Computed values

Sc₄AsSb₂Bi (space group P2/m) | TM | N(E) within ~0.4 eV of EF: 0.208 states/eV per atom
TaLaN₂O (space group Pmc2₁), Ca replacing La (CaLa) (8-fold site), 1 in every 8 substituted | PBEsol (remark: doubtful: the moment doesn't fit the electron count, so bands are partly filled on this k-mesh) | total spin magnetic moment of the cell: 0.778 Bohr magnetons | maximum local spin moment: 0.084 Bohr magnetons
ordered Sr₀.₈Ca₀.₂S (space group I4/mmm) | PET-OMAD-S (machine-learned potential) | G_VRH: 33.39 GPa | E_VRH: 82.74 GPa | elastic modulus C11: 94.89 GPa | elastic modulus C12: 44.46 GPa | elastic modulus C13: 19.19 GPa | elastic modulus C33: 120.3 GPa
InCdAsS (space group R3m), (112̄0) surface plane, 12.7 Å thick film | HSE06 | surface energy per unit area: 0.44 J/m2
GaZn₂AgS₄, (100) film, ~11 Å thick ({110} of the parent tetragonal lattice) | PBEsol | cell parameter a: 5.494 Å | lattice constant b: 10.63 Å | average nearest-neighbor distance: 2.259 Å | thickness t measured between outermost atomic centres: 11.17 Å
W₂TaTi (space group F4̄3m), (110) surface plane, 11.2 Å thick film | HSE06 | calculated band gap Eg: 0.00 eV
AgY₂NaSe₄ (space group P2/m), neutral Ag on the Y site (AgY) (site 1 of 2), pure-element reservoirs, 32-atom supercell | PET-OMat-S (machine-learned potential) | ΔEf: 5.25 eV
Fe₃W₂P (space group P6₃/mmc) | SevenNet-0 (machine-learned potential) (remark: without LO-TO splitting) | highest optical phonon frequency at Γ: 374 cm^-1
V₂PbBa₃O₈ (space group Amm2) | PBEsol+DMFT | calculated band gap Eg: 0.00 eV
Ag₃I₂ClBr₆ (space group C2/m) | PET-OMAD-S (machine-learned potential) | enthalpy of formation: -0.29 eV atom⁻¹
PtSnHfSe₆ (space group Cm), sheet, N = 2 layers | rVV10 | cleavage energy Ecl: 0.43 J/m2
Co₃CsO₆ (space group C2/m) | PBEsol | N(E) within ~0.2 eV of EF: 0.673 states/eV per atom | spin polarization P close to the Fermi level: -87.72 % | G_VRH: 30.38 GPa | E_VRH: 79.87 GPa | maximum local spin moment: 0.523 Bohr magnetons | ν (Hill average): 0.314
wurtzite gallium monophosphide, Cu replacing Ga (CuGa), 1 in every 18 substituted | r²SCAN | cell parameter a: 3.822 Å | lattice parameter c: 6.342 Å | doped-site bond distance d_avg, averaged over the 4 nearest neighbours: 2.277 Å | volumetric strain based on volume per atom: -0.970 %
CaTiF₆ (calcium fluorotitanate) (space group Fm3̄m), (001) surface plane, 4.1 Å thick film | SOGGA (remark: doubtful: it includes the strain energy of another functional's geometry) | surface energy per unit area: 0.35 J/m2
Rb₂MnCl₄ (dirubidium manganese tetrachloride) (space group I4/mmm), Br replacing Cl (BrCl) (next to 1 Mn), 1 in every 16 substituted | r²SCAN+rVV10 (remark: doubtful: it includes the strain energy of another functional's geometry) | ΔE_sub: 0.31 eV
Zn₃AgAu₁₂ (space group P4/mmm), neutral Au vacancy (VAu) (site 4 of 5), pure-element reservoirs, 32-atom supercell | HSE06 (remark: doubtful: it includes the strain energy of another functional's geometry) | ΔEf: 0.60 eV
Al₃Ni₄Hf (space group R3̄m), neutral Ni on the Hf site (NiHf), supercell size: 32 atoms | vdW-DF3-opt1 | N(E) within ~0.4 eV of EF: 0.531 states/eV per atom
AlY₃ (space group Pm3̄m) | PET-MAD-S 1.6 (machine-learned potential) | enthalpy of formation: -0.20 eV atom⁻¹
Sc₂GeSe₄ (space group R3m), neutral Li interstitial (Liᵢ), pure-element reservoirs, 28-atom supercell | r²SCAN (remark: doubtful: it includes the strain energy of another functional's geometry) | ΔEf: -1.61 eV
SnZn₂Au₈ (space group C2/m), (001) surface plane, 12.8 Å thick film | PBEsol | average nearest-neighbor distance: 2.657 Å | film thickness (nucleus to nucleus): 11.58 Å | shortest interatomic distance d_min: 2.561 Å
FeCr₃Mn₂O₈ (space group R3̄m), neutral Fe on the Cr site (FeCr), supercell size: 28 atoms | TASK | total spin magnetic moment of the cell: 10 Bohr magnetons | maximum local spin moment: 4.452 Bohr magnetons
Hf3MoRu2 (space group P4/mmm), (110) surface, 11.4 Å film | optB88-vdW (remark: doubtful: it includes the strain energy of another functional's geometry) | surface energy per unit area: 2.54 J/m2
SnAl₃PdMg₃Ge (space group P6̄) | PBEsol | calculated band gap Eg: 0.00 eV
Ir₃Ru (space group P6₃/mmc), (101̄1) surface plane, 9.6 Å thick film | r²SCAN+SOC | work function: 4.90 eV
MgZn2P2, (11-20) film, about 8 Å thick (on the ordered crystal's own axes), with Cd for the outermost Zn | r²SCAN | calculated band gap Eg: 0.69 eV
delafossite CoPtO₂, Ca replacing Pt (CaPt), with 25% calcium | r²SCAN | N(E) within ~0.4 eV of EF: 0.094 states/eV per atom
Pd₂Cr₃V₃ (space group R32) | rev-vdW-DF2 | net magnetization: 0.00 μ_B/atom
ordered HgS₀.₅Te₀.₅ (space group I4̄2d), (110) surface plane, 4.4 Å thick film | r²SCAN | average nearest-neighbor distance: 2.559 Å | film thickness (nucleus to nucleus): 3.069 Å | shortest interatomic distance d_min: 2.475 Å
Co₃MgO₆ (space group C2/m), Rh replacing Co (RhCo) (site 1 of 2), 1 in every 9 substituted | r²SCAN | ΔE_sub: 1.45 eV
CuF₃ (copper trifluoride) (space group C2/m), sheet, N = 2 layers | SevenNet-0+D3(BJ) (machine-learned potential) | cleavage energy Ecl: 0.10 J/m2
Sc2PAs (space group R-3m), N substituting for P, 1 in 13 | PBEsol | ΔE_sub: 0.61 eV
CoPSe (space group Pbca) | HSE06 | atomic volume: 14.6 A^3/atom